Simulation summary

triclinic Ta₃Ni₇(1-32) slab in No. 2, non-spin-polarized / r2SCAN meta-GGA / surface energy γ: 2.65 J m-2